Formula; Space group; Case; Theory; Remark; Result
IrRh6Zn; P4/mmm; neutral Ir vacancy, 32-atom cell; r2SCAN-L; -; density of states within about 0.4 eV of the Fermi level 1.157 states/eV per atom
hexagonal strontium copper germanide (SrCuGe); P-6m2, hexagonal; -; r2SCAN; doubtful; density of states within about 0.4 eV of the Fermi level 0.517 states/eV per atom
hexagonal ScPt2Zn3 intermetallic; P6/mmm, hexagonal; neutral Zn antisite on the Pt site, 36-atom cell; LDA; -; density of states within about 0.4 eV of the Fermi level 0.491 states/eV per atom
trigonal HfZr4Se7Te3; P3m1, trigonal; Bi substitutional on Zr (site 1 of 4), 25% Bi; HSE06+D3(BJ); -; density of states within about 0.4 eV of the Fermi level 0.185 states/eV per atom
triclinic La3Co3Ni3As5P; P1, triclinic; middle pair; HSE06; -; density of states within about 0.4 eV of the Fermi level 0.356 states/eV per atom
rhombohedral Ca2Rh3Pt intermetallic; R-3m, rhombohedral; Ni substitutional on Rh, 1 in 12; r2SCAN; -; density of states within about 0.4 eV of the Fermi level 0.737 states/eV per atom
CoInAgCu2; Cmcm; -; PBEsol; -; "density of states within about 0.4 eV of the Fermi level 0.703 states/eV per atom; spin polarisation near the Fermi level -52.45 %; largest spin moment on one atom 1.589 μB"
Na; Im-3m; Bi substituting for Na, 1 in 32; LDA; doubtful: the k-mesh, or the interpolation on it, may be too coarse; density of states within about 0.4 eV of the Fermi level 0.472 states/eV per atom